Calculated properties

Ru substituting for Ni at the coincidence interface of NiAl(110) with Ru(0001), one solute atom per 0.93 nm², matched at 8:15 surface cells, rotated by 30°, Ru strained by -0.2% and -2.2% | DFT-r2SCAN (remark: not checked against measurements; an idealized interface, with no sites tried inside the Ru; the conductor would break within itself first) | free-surface segregation energy from a substitutional site in bulk NiAl (negative if bound) (solute on the NiAl fracture surface): 0.04 eV
manganese on Al sites in the NiAl(110) / Ta-terminated WC-type TaN(0001) coincidence interface, one solute atom per 1.51 nm², matched at 13:20 surface cells, rotated by 16.1°, TaN strained by 1.5% and -0.6% | DFT-r2SCAN (remark: not checked against measurements; an idealized interface, with no sites tried inside the TaN; the host has moments that may be an artifact; the conductor would break within itself first) | free-surface segregation energy from a substitutional site in bulk NiAl (negative if bound) (solute on the NiAl fracture surface): 0.01 eV
Mo substituting for Al at the coincidence interface of NiAl(110) with bcc Ta(110), one solute atom per 0.70 nm², matched at 2:3 surface cells, rotated by 0°, Ta strained by 0.1% and 0.1% | DFT-r2SCAN (remark: not checked against measurements; an idealized interface, with no sites tried inside the Ta; the conductor would break within itself first) | free-surface segregation energy from a substitutional site in bulk NiAl (negative if bound) (solute on the Ta fracture surface): 1.38 eV